Calculations on Co5 Fe7 Ni1 Pt1 (Amm2, orthorhombic) with PBEsol (remark: doubtful: it includes the strain energy of another functional's geometry) yield an energy of mixing from Fe7Co5Ni2 and Fe7Co5Pt2 in the Cmmm structure of 3.522 meV/atom.